DFT results

When LiMgHgBi [F-43m] is calculated with DFT-LDA, the enthalpy of formation is -0.38 eV atom⁻¹.

We ran MACE-MPA-0 (machine-learned potential) on LaMg2Zn2 [C2/m] (remark: doubtful: it relaxed to a cell whose proportions differ from the given one's by over 8%) and found that its enthalpy of formation is -0.21 eV atom⁻¹.

We ran TM on TaAlCo4 [F-43m] and found that its enthalpy of formation is -0.22 eV atom⁻¹.

When Cd3 Mg1 S2 Se2 [Fmm2] is calculated with DFT-LDA, the enthalpy of formation is -0.77 eV atom⁻¹.

We ran GGA-PBEsol on Al2 K2 Se3 Te1 [C2] and found that its enthalpy of formation is -0.99 eV atom⁻¹.

When Al1 Sr2 Zn1 [R3m] is calculated with r²SCAN, the enthalpy of formation is -0.22 eV atom⁻¹.

When Rb2 Sn1 Sr1 Te4 [I4̄2m] is calculated with GGA-PBEsol, the enthalpy of formation is -0.91 eV atom⁻¹.

We ran GGA-PBEsol on Cs2 S4 Sn2 Sr1 [C2/m] and found that its enthalpy of formation is -1.15 eV atom⁻¹.

We ran SevenNet-0 (machine-learned potential) on Ag2 Au3 [Immm] and found that its enthalpy of formation is -0.05 eV atom⁻¹.

When Pt3 Ti2 [C2/m] is calculated with AM05 (remark: doubtful: it includes the strain energy of another functional's geometry), the enthalpy of formation is -0.90 eV atom⁻¹.

When Ca1 Se4 Sr1 [P2/c] is calculated with DFT-LDA (remark: doubtful: this method may have relaxed the cell to another structure than the given one), the enthalpy of formation is -1.33 eV atom⁻¹.

When O12 Se1 Te3 [P2] is calculated with GGA-PBEsol, the enthalpy of formation is -0.74 eV atom⁻¹.

When C1 Se1 Y2 [P6₃/mmc] is calculated with PET-OMAD-S (machine-learned potential), the enthalpy of formation is -1.22 eV atom⁻¹.

When Al1 Ga1 Mn6 N2 [Fm3̄m] is calculated with GGA-PBEsol, the enthalpy of formation is -0.45 eV atom⁻¹.

We ran TM on HfTi2Ga [P4/mmm] and found that its enthalpy of formation is -0.32 eV atom⁻¹.

When Ca1 Sn1 Te2 [P4/mmm] is calculated with r²SCAN, the enthalpy of formation is -1.09 eV atom⁻¹.

When MgZn3O4 [P-4m2] is calculated with SevenNet-l3i5 (machine-learned potential), the enthalpy of formation is -1.73 eV atom⁻¹.

When Cu5Al [F-43m] is calculated with MS-B86bl, the enthalpy of formation is -0.01 eV atom⁻¹.

We ran r²SCAN on F6 Si1 Zn1 [Fm3̄m] and found that its enthalpy of formation is -3.09 eV atom⁻¹.

We ran r²SCAN on Ag1 Mg1 O3 S1 V1 [P1] and found that its enthalpy of formation is -1.88 eV atom⁻¹.

When Ga4 S1 Se5 [Cm] is calculated with optB88-vdW (remark: doubtful: it includes the strain energy of another functional's geometry), the enthalpy of formation is -0.58 eV atom⁻¹.

When Si2 Ta3 [P4/mbm] is calculated with optB88-vdW, the enthalpy of formation is -0.46 eV atom⁻¹.

When Mo1 Se1 Te1 [P6₃mc] is calculated with r²SCAN (remark: doubtful: it includes the strain energy of another functional's geometry), the enthalpy of formation is -0.30 eV atom⁻¹.

We ran r2SCAN-L on As1 C1 Nb1 Ti1 [P6₃mc] and found that its enthalpy of formation is -0.89 eV atom⁻¹.